Zn at the Σ5 (001) twist GB in bcc Mo, 1 solute atom per 0.99 nm² by DFT (PBEsol) (remark: only its sign in r2SCAN was checked against measurements) => solute-induced change in the work of separation per solute atom in the Rice-Wang model, solute staying where cleavage leaves it (negative = embrittling) -1.07 eV
Al at the (10-11)[1-210] symmetric tilt grain boundary in hcp Ru, one solute atom per 0.66 nm² by DFT (PBEsol) (remark: only its sign in r2SCAN was checked against measurements) => solute-induced change in the work of separation per solute atom in the Rice-Wang model, lowest-energy site on either fracture surface (negative = embrittling) -0.73 eV
Cl substituting for Ni at the Σ5 (210)[001] symmetric tilt grain boundary in NiAl with the CsCl structure, 1 solute atom per 0.73 nm² by DFT (r2SCAN) (remark: not checked against measurements; a lower, rearranged form isn't counted; the host has moments that may be an artifact) => solute-induced change in the work of separation per solute atom in the Rice-Wang model, lowest-energy site on either fracture surface (negative = embrittling) -4.82 eV, change in ideal work of separation per area, solute in its most stable free-surface site on either side -1.05 J/m², segregation energy at the free surface for the solute in its preferred site on either fracture surface, zero at a substitutional site in bulk NiAl (negative = segregates) -6.25 eV
B substituting for Si at the Σ5 (310)[001] symmetric tilt grain boundary in fluorite NiSi2, one solute atom per 0.92 nm² by RPBE (remark: not checked against measurements; the fracture surfaces are metastable; the cut leaves faces that lie above the crystal's plain ones) => solute-induced change in the work of separation per solute atom in the Rice-Wang model, solute staying where cleavage leaves it (negative = embrittling) 0.28 eV
S at the Σ5 (001) twist grain boundary in fcc Cu, 1 solute atom per 0.64 nm² by DFT (r2SCAN) (remark: only its sign was checked against measurements) => solute-induced change in the work of separation per solute atom in the Rice-Wang model, solute staying where cleavage leaves it (negative = embrittling) -1.58 eV, ΔW_sep per unit area, no solute redistribution after cleavage -0.40 J/m²
Cu at the Σ11 (113)[1-10] symmetric tilt grain boundary in fcc Rh, one solute atom per 0.84 nm² by RPBE (remark: only its sign in r2SCAN was checked against measurements) => solute-induced change in the work of separation per solute atom in the Rice-Wang model, lowest-energy site on either fracture surface (negative = embrittling) -0.43 eV
Ni replacing Si at the Σ11 (113)[1-10] STGB in fluorite-structure CoSi2, 1 solute atom per 0.94 nm² by DFT (r2SCAN) (remark: not checked against measurements; the host has moments that may be an artifact; the fracture surfaces are metastable) => solute-induced change in the work of separation per solute atom in the Rice-Wang model, solute staying where cleavage leaves it (negative = embrittling) 0.81 eV, ΔW_sep per unit area, no solute redistribution after cleavage 0.14 J/m², surface binding energy of the solute with respect to a substitutional site in bulk CoSi2, solute left in place on cleavage, negative for binding -0.64 eV
interstitially dissolved F at the (103)[010] symmetric tilt boundary in C11b MoSi2, 1 solute atom per 0.99 nm² by DFT (r2SCAN) (remark: not checked against measurements) => solute-induced change in the work of separation per solute atom in the Rice-Wang model, solute staying where cleavage leaves it (negative = embrittling) -4.58 eV, ΔW_sep per unit area, no solute redistribution after cleavage -0.74 J/m², free-surface segregation energy from an interstitial site in bulk MoSi2 (negative if bound), solute left where the cleavage finds it -6.20 eV